Simulation summary

| Compound | Space group | System | Theory | Result | lab value |
|---|---|---|---|---|---|
| Cs5GeO3N2H3 | C2/m | gap: HSE06, wavelength: 589, thickness: 500 | r2SCAN with independent particles and HSE06's gap, at 589 nm | refractive index at 589 nm (for photon energies below the direct gap) 1.79; birefringence at 589 nm (if below the direct band gap) 0.050 | - |
| GaIrBa | P4/nmm | - | r2SCAN+rVV10 | net magnetization 0.00 μB per atom | - |
| L12 Pt3Ti | - | interstitial H atom (H_i) | DFT-r2SCAN | Eb of one added H atom -1.05 eV; V(host + one H atom) − V(host) 4.5 Å^3; difference in total cell magnetic moment (with minus without one interstitial H atom) 0.00 Bohr magnetons | - |
| Sn4Rh4CoFeTi4 | P-42m | j: 0.65, double counting: fixed, bands: r2scan, kelvin: 600 | r2SCAN+DMFT at 600 K with J = 0.65 eV and a fixed double counting | percentage of magnetic-ion-derived states at the poorer edge of the DMFT gap Eg, reported as 0 if Eg is zero or set by a wide band 0.00 % | - |
| Cr2PoTe2 | P-1 | - | DFT-r2SCAN | net magnetization 1.22 μB per atom | - |
| IrBiYSe5 | P-1 | - | r2SCAN+rVV10 | ρ_calc 6.91 g/cm³; energy relative to competing phases 64 meV/atom; cohesive energy Ec 4.41 eV per atom | - |
| brookite (titanium dioxide) | - | (121) facet | DFT-r2SCAN | surface energy 0.98 J/m^2 | TiO2 (brookite, Pbca): mean surface energy = 1 J/m² (calorimetry) |
| MnNaP | R-3m | - | DFT-r2SCAN | shear modulus μ 32 GPa; E 76 GPa | - |
| WScAs3 | Pmn2_1 | - | r2SCAN+rVV10 | average volume per atom 18.2 A^3/atom | - |
| ZnCo | P4/mmm | - | DFT-r2SCAN | ρ_calc 8.55 g/cm³; energy relative to competing phases 63 meV/atom; cohesive energy Ec 3.09 eV per atom; DOS(EF) 0.35 per eV per atom | - |
| Ag2BiGeO5 | P-1 | - | r2SCAN+rVV10 | theoretical band gap Eg 0.58 eV | - |
| Zn2SbAs | P2_12_12_1 | - | G0W0 from r2SCAN (with r2SCAN's spin-orbit coupling added) | theoretical lowest direct energy gap at the G0W0 level including spin–orbit interaction 0.78 eV; theoretical G₀W₀+SOC gap difference Eg(direct) − Eg(fundamental) 0.34 eV | - |
| In2SiTe5 | P-1 | - | r2SCAN+rVV10 | average volume per atom 33.3 A^3/atom | - |
| Al2GaCo | Pnma | - | DFT-r2SCAN | E_f -0.28 eV per atom | - |
| SnTa | Pmmm | - | DFT-r2SCAN | net magnetization 0.00 μB per atom | - |
| Be2Zn2CdTe5 | I-42d | - | r2SCAN+rVV10 | average volume per atom 26.8 A^3/atom | - |
| GaNaS2 | I-42d | - | DFT-r2SCAN | ρ_calc 2.87 g/cm³; cohesive energy Ec 3.58 eV per atom | - |
| V3Ca4O7 | Immm | - | r2SCAN+U | ρ_calc 3.99 g/cm³; energy relative to competing phases 151 meV/atom | - |
| LiCo11O12 | C2/m | - | r2SCAN+U | E_f -1.27 eV per atom | - |
| GeSi2O6 | P4_2/mnm | - | DFT-r2SCAN | shear modulus μ 196 GPa; E 480 GPa | - |
| Sc3Si4Bi3 | Pmmm | - | r2SCAN+rVV10 | E_f -0.39 eV per atom | - |
| normal spinel magnesium aluminate | - | - | derived from the RPA on formation and cohesion (on r2SCAN's orbitals) | RPA formation energy per O atom -5.88 eV | - |
| NiY2BC2 | P4/nmm | - | DFT-r2SCAN | average volume per atom 13.6 A^3/atom | - |
| VFe2O5 | P2_1/c | - | r2SCAN+U | maximum atomic magnetic moment μ_max 3.94 Bohr magnetons; saturation magnetization 0.00 T; energy of the lowest non-ferromagnetic order relative to the ferromagnetic state -73 meV per magnetic atom | - |